Simulation summary

orthorhombic Y3AsP2O12 (space group C222) was studied in DFT-PBEsol, where its volume equals 21.2 Å³/atom.